Computed values

At the HSE06 (partly with r2SCAN force constants) + T-matrix and Boltzmann transport level, chlorine incorporated on the carbon sublattice (Cl_C) in 3C-carborundum (charge state +2, 1 unpaired electron, free-carrier scattering neglected, defect concentration 1 × 10²⁰ cm⁻³) (remark: the same calculation in r2SCAN missed its lab check on dopants that give free carriers; leaves out scattering by the defect's spin or reorientation; from a small supercell, whose images affect the defect strongly) shows an average mass-only phonon-defect scattering rate at 2 THz of 0.048 ns⁻¹, an average mass-only phonon-defect scattering rate at 3 THz of 0.27 ns⁻¹, an average mass-only phonon-defect scattering rate at 4 THz of 1.0 ns⁻¹, an average mass-only phonon-defect scattering rate at 6 THz of 8.7 ns⁻¹, an average mass-only phonon-defect scattering rate at 8 THz of 44 ns⁻¹ and an average mass-only phonon-defect scattering rate at 12 THz of 22 ns⁻¹.